| Formula | Symmetry | System | Theory | Remark | Near-Fermi-level density of states (DOS, window half-width ≈ 0.2 eV) [states/eV per atom] |
|---|---|---|---|---|---|
| Cd | I4/mmm | (001) facet, 4.3 Å thin film | DFT-LDA | doubtful | 0.558 |